Calculated properties

r²SCAN gives the (110) surface of SrGeSe$_2$ in Pmc2$_1$ a surface energy γ of 0.3 J/m^2.
r²SCAN gives the (011) surface of Nb$_4$In$_3$NiBi$_8$O$_{28}$ in P1 a surface energy γ of 0.6 J/m^2.
r²SCAN predicts that the (10$\bar{1}$0) surface of Al$_3$BC$_3$ in P6$_3$cm has a surface energy γ of 1.9 J/m^2.
r²SCAN predicts that the (010) surface of clinopyroxene MgGeO$_3$ in C2/c has a surface energy γ of 1.0 J/m^2.